Benchmark for AlPO4 (C2221)

Density. In the lab it is 2.28 g/cm³ (orthorhombic (pseudotetragonal), calculated from X-ray cell). Calculations give 2.43 g/cm³ with r2SCAN+D4 and 2.46 g/cm³ with r2SCAN+rVV10.